With ωB97X-D3(BJ), we obtain for gaseous Sc(NH2)(OEt)2⁻ (doublet, anion of: amidodiethoxoscandium) a distance between the scandium and nitrogen atoms of 2.048 angstrom, a Sc–O distance (center to ligand) of 1.920 angstrom, an angle subtended at Sc by N and O of 112 degrees and a ∠O–Sc–O of 117 degrees.
With HSE06, we obtain for a Si vacancy near the interface of SiO2 on 4H-SiC(1-100) (1.1 Å into the 4H-SiC from interface 2, at a site bonded to 3 C + 1 O) (remark: one site in one model; one charge is only metastable; includes a wider rearrangement of the stack; its rebonding leaves an atom further out short of a bond; not converged with the cell's size; this method missed its lab check) a vertical transition level for charge -3 to -4 above the VBM of 4H-SiC of 4.25 eV, an E(q = -4, geometry of q = -3) − E(q = -4, relaxed geometry) of 0.36 eV, a vertical transition level for charge -4 to -3 above the VBM of 4H-SiC of 3.53 eV, an E(q = -3, geometry of q = -4) − E(q = -3, relaxed geometry) of 0.35 eV and a mass-weighted structural difference between the equilibrium geometries in charge states -3 and -4 of 0.7 amu^½ Å.
With HSE06 on r2SCAN geometries, we obtain for a Zn atom (bonded to 4 O at 1.93 to 2.06 Å) (the lower in coupling of 2 such) in amorphous In-Zn oxide (In:Zn = 1:5) (defect-free, quenched sample 4) (remark: such values missed their lab check; a learned potential made the glass) a ⁶⁷Zn quadrupolar coupling constant C_Q of 17.2 MHz.
With rev-vdW-DF2, we obtain for SiH3Cl adsorbed on a MnP-type RhSi(011) slab (axes b < a < c), Si-terminated and precovered with 12.6 Si per nm² (lateral cell area: 1.58 nm²) (remark: the search may have missed a lower arrangement of the layer) a Si-H bond length of the adsorbed species of 1.49 angstrom and a Si-Cl bond length of the adsorbed species of 2.08 angstrom.
Calculations on interstitial O in amorphous In-Ga-Zn oxide (In:Ga:Zn = 3:1:2) (at a site where it rests at charge 0 as a peroxide ion, with O bonded to Zn at 1.99 Å, In at 2.29 Å, In at 2.36 Å, and O bonded to In at 2.15 Å, In at 2.48 Å, Fermi level at the conduction band minimum, against ½O2) with r²SCAN (remark: a learned potential made the glass; not checked against measurements, and a related check on crystals missed; a single hole may be bound too weakly; one site in one model) yield a formation energy of the defect in the -1 charge state of 0.32 eV.
Calculations on P on Cd's site in Mg3CdTe4 (P-43m) (an ordered alloy) with r2SCAN+rVV10 yield a Bader charge of the P atom in charge state +2 of 0.02 e, a Bader charge of the P atom in charge state +1 of 0.12 e, a Bader charge of the P atom in charge state 0 of 0.01 e, a Bader charge of the P atom in charge state -1 of -1.59 e, a Bader charge of the P atom in charge state -2 of -1.55 e and a Bader charge of the P atom in charge state -3 of -1.62 e.
With LAK on r2SCAN geometries, we obtain for an O atom (neighbours Ga at 1.80 Å (which has 3 O), Zn at 1.98 Å (5 O), Zn at 1.98 Å (5 O); 2.04 Å from the defect) at an O vacancy with one H 3.6 Å away (charge 0; as H on metal; the missing O was bonded to 2 Ga and 1 Zn; the metals nearest to the vacant site are Ga at 1.6 Å, Ga at 1.8 Å, Zn at 2.1 Å, Ga at 3.2 Å and Ga at 3.3 Å) in Ga-Zn-O in the amorphous phase (Ga:Zn at. ratio 2:1) (remark: not checked against measurements; a learned potential made the glass; this form is never the stable one in HSE06) an oxygen-17 isotropic hyperfine coupling (HFC) of -28.9 MHz, a principal ¹⁷O HFCC (smallest in magnitude) of -15.6 MHz, an oxygen-17 principal hyperfine parameter A of intermediate magnitude of -15.9 MHz and a largest-magnitude principal value of the ¹⁷O hyperfine tensor of -55.1 MHz.
With ωB97M-V/SMD//B3LYP-D4, we obtain for the aqueous cleavage of the Sn-O bond of SnF3-OSi(OH)3 (a cluster model of a silicate of Sn) by HF (3 further explicit waters, etchant at 1 mol/L, a path on which the metal first binds the new group) (remark: this method missed its lab check; the change with temperature is unreliable; the metal has fewer neighbors than in many solids, so may react far more easily than its film; the metal may hold too few waters; ωB97M-V's barriers on metals are below measured ones; forms with a further bridge, which can be much lower, were left out) an activation free energy at 80 °C (largest rise from the reactants or any earlier minimum) of 51.5 kJ/mol and a log10 of the Eyring rate constant per bond (s⁻¹) at 80 °C and 1 M etchant of 5.3.
Calculations on the adsorbed product of the step N2H4 → NH2* + NH2* (N2H4 dissociates at its N-N bond) on W(110) (clean surface) (areal coverage of 0.88 per square nanometer) with r2SCAN on r2SCAN+rVV10 geometries (remark: the product may have lower forms) yield a work function with the adsorbate present of 4.23 eV.
Calculations on an O atom (neighbours Ga at 1.83 Å (which has 4 O), In at 2.07 Å (6 O), In at 2.21 Å (6 O)) in amorphous In-Ga-Zn oxide (In:Ga:Zn = 2:3:1) (defect-free, quenched sample 3, 1 eV broadening, energy scale calibrated to ZnO's measured peak) with LAK with a full core hole on r2SCAN geometries (remark: such values missed their lab check; a learned potential made the glass) yield a rising-edge energy at 0.25 Mb in the O K-edge absorption spectrum of 531.70 eV, a centroid energy of the O K-edge absorption spectrum between 528 and 548 eV of 538.62 eV, an oxygen K-edge absorption peak energy (1st of 3 peaks) of 533.5 eV, an O K-edge absorption peak energy (2nd of 3 peaks) of 538.8 eV and an O K-edge absorption peak energy (3rd of 3 peaks) of 546.3 eV.
With HSE06 on r2SCAN geometries, we obtain for an O atom (bonded to 1 Ga and 3 Zn; 2.84 Å from the defect) at an O vacancy (charge +2; the missing O was bonded to 2 In and 2 Zn; nearest metals In at 2.1 Å, Zn at 2.4 Å, In at 2.5 Å, Zn at 2.7 Å and Zn at 2.9 Å) in amorphous multicomponent oxide with In, Ga and Zn cations in a mole ratio of 5:1:3 (remark: such values missed their lab check; a learned potential made the glass; includes a lasting rearrangement of the glass) a ¹⁷O NMR quadrupolar coupling parameter C_Q of -1.35 MHz.
With RPBE//r2SCAN+rVV10, we obtain for the reaction SiCl2(g) + H* → SiHCl2* (insertion in a surface bond) at a surface Si atom on 3C-SiC(001)-2×1:H (lateral cell area of 1.52 nm²) (remark: not checked against measurements) a transition-state energy relative to the adsorbed state of 0.68 eV, an apparent activation energy (TS relative to the separated reactants) of 0.88 eV, an energy barrier of the reverse step of 1.65 eV and an overall activation energy, largest rise from any state to a later one of 0.88 eV.
With r²SCAN, we obtain for Ge at an Ru site in a-Ru37Ta37N26 (unweighted average over sites) (remark: not checked against measurements; a learned potential made the glass; some hops differ from the host atom's; only 1 site gave a value; sites were chosen for an easy hop of the host's atom) a binding energy to a neighboring Ru vacancy (positive = attractive) of -0.17 eV.
With HSE06-D3//r2SCAN+rVV10, we obtain for SiH2I2 adsorbed on amorphous Al2O3 with 7.2 F per nm² (associative (non-dissociative) adsorption at 0.90 nm⁻²) (remark: not checked against measurements; one small patch, and a learned potential made the glass; the surface is metastable, as it has a lower form) an E_ad (negative values indicate attraction to the surface) of -1.08 eV.
With r²SCAN, we obtain for cubic barium stannate (Pm-3m) (cubic perovskite, [100] uniaxial-stress tensile loading, transverse and shear stresses relaxed) (remark: past the first instability in r2SCAN) a Sn-O bond length (most elongated bond of this type) under a tensile strain of 7.5% of 2.222 angstrom, a Sn-O bond length (most elongated bond of this type) under a tensile strain of 10% of 2.273 angstrom, a Sn-O bond length (most elongated bond of this type) under a tensile strain of 12.5% of 2.325 angstrom, a Sn-O bond length (most elongated bond of this type) under a tensile strain of 15% of 2.376 angstrom, a Sn-O bond length (most elongated bond of this type) under a tensile strain of 17.5% of 2.428 angstrom and a Sn-O bond length (most elongated bond of this type) under a tensile strain of 20% of 2.480 angstrom.
Calculations on the aqueous cleavage of the Si-N bond of Si(NH2)3-NH2 (a cluster model of silicon nitride) by acid hydrolysis with H3O⁺ (1 further explicit water, etchant at 1 mol/L, associative path) with ωB97M-V/C-PCM//B3LYP-D4 (remark: this method missed its lab check; with so few waters the barrier may be far off; ωB97M-V's Si-N barriers are far below those from measured etch rates) yield an activation free energy at 25 °C (largest rise from the reactants or any earlier minimum) of 30.7 kJ/mol and a log10 of the Eyring rate constant per bond (s⁻¹) at 25 °C and 1 M etchant of 7.4.
With HSE06, we obtain for Be on Ga's site next to O on As's site in zinc-blende GaAs (F-43m) (charge -1, spin 1/2, about Cs symmetry, nucleus: O with 1 Be at 1.62 Å and 2 Ga at 2.02 Å, part of the defect, 3.08 Å from the atom with the most spin) (remark: this charge is never the stable one) a ¹⁷O A-tensor eigenvalue of smallest magnitude of -97.8 MHz, an oxygen-17 hyperfine interaction tensor eigenvalue with the middle absolute value of -98.1 MHz, a largest-magnitude principal value of the ¹⁷O hyperfine tensor of -121 MHz and a core contribution to the ¹⁷O Fermi contact term of 3.81 MHz.
Calculations on an N atom (in C12H29N3Ta; bonded to C and Ta, and to Zr of the surface) of reacted Ta(NtBu)(NEt2)3 (split into C12H29N3Ta (on O and Zr) and C4H10N (on Zr)) on bare m-ZrO2(-111) surface (areal coverage of 0.56 per square nanometer) with HSE06 ΔSCF on r2SCAN+rVV10 geometries (remark: not checked against measurements; other products may be lower) yield a core-level N 1s binding-energy shift (relative to N bonded to C and Ta in gaseous Ta(NtBu)(NEt2)3) of 0.65 eV.
Calculations on the reaction O-AlEt2* + H2O2 → O-AlEt(OOH)* + C2H6 (co-reactant's ligand exchange; following O-H* + AlEt3 → O-AlEt2* + C2H6; the grafted Al is bonded to one O and one OH of the surface) on (101)-oriented alpha-cristobalite SiO2 with a silanol number of 4.9 OH/nm2 (all single silanols) (lateral cell size 1.63 nm²) with rev-vdW-DF2//r2SCAN+rVV10 (remark: r2SCAN+rVV10 missed its lab check on barriers) yield a transition-state energy above the adsorbed reactants of 0.65 eV, a ΔE‡ relative to separated reactants of -0.21 eV and a backward activation energy from the adsorbed product complex of 1.11 eV.
Calculations on F diffusion along the symmetric tilt grain boundary of hcp Ru with boundary plane (11-21) and tilt axis [1-100] with PBEsol (remark: the same calculation in r2SCAN missed its lab check) yield a segregation energy referenced to the solute's lowest-energy site in bulk Ru (negative values favor segregation) of -1.16 eV.
With HSE06, we obtain for the Li_Al-S_N associate in wurtzite aluminum nitride (P63mc) (charge +1, spin 1, about Cs symmetry, nucleus: Al with 4 N at 1.86 to 1.93 Å, 1.93 Å from the atom with the most spin, mean of 2 alike) an aluminum-27 nuclear quadrupole coupling eQV_zz/h of 7.75 MHz, a η of 0.15, an integrated spin magnetization in the atom's Voronoi volume of 0.004 electrons, a s-orbital spin population in the atom's PAW sphere of -0.002 electrons, a p-orbital spin population in the atom's PAW sphere of -0.002 electrons and an atomic d spin population ρ_d (PAW sphere) of 0.005 electrons.
Calculations on Pb-doped ZnO (P63mc, 6.25% of Zn sites substituted, 2.6×10²¹ cm⁻³) (neutral dopants on a regular lattice, r2SCAN cell of the dopant-free crystal, SOC off) with LAK on r2SCAN geometries (remark: not checked against measurements; the conduction band edge is ill-defined) yield an E(lowest split CBM level, doped) − E_CBM(undoped) of -1.715 eV, a lowest-sublevel spectral weight of the split conduction band minimum (CBM) of 8 %, an energy shift on doping of the second-lowest component of the split conduction band minimum of -1.430 eV, a Bloch spectral weight of the next-to-lowest level of the split CB edge of 34 %, a change in energy on doping of the third-lowest component of the split conduction band edge of 0.923 eV and a spectral weight of the third-lowest level into which the conduction band edge splits of 50 %.
With one-shot HSE06 on r2SCAN+rVV10 orbitals and geometries, we obtain for a free-standing (001) film of 6 cation layers cut from monoclinic (P21/c) ZrO2 (2×1 cell, bare, doped with 1 Ce for Zr per 54 Å² cell, dopants in the second cation layer) (remark: not checked against measurements) a doping energy per Ce atom, fluorite CeO2 source and m-ZrO2 sink of 0.156 eV per Ce.
Calculations on an O atom (bonded to 1 In, 1 Ga and 2 Zn; 2.78 Å from the defect) at an O vacancy holding one H (charge -1; as H on metal; the missing O was bonded to 1 In, 1 Ga and 1 Zn; nearest metals In at 1.6 Å, Zn at 1.9 Å, Ga at 2.1 Å, Ga at 3.1 Å and Ga at 3.3 Å) in amorphous In-Ga-Zn oxide (In:Ga:Zn = 1:2:1) with LAK on r2SCAN geometries (remark: such values missed their lab check; a learned potential made the glass; it may ionize in a larger cell; metals trap two of the electrons, and in HSE06 such forms are almost never as stable as charge +1; includes a lasting rearrangement of the glass) yield a ¹⁷O NMR quadrupolar coupling parameter C_Q of 3.16 MHz.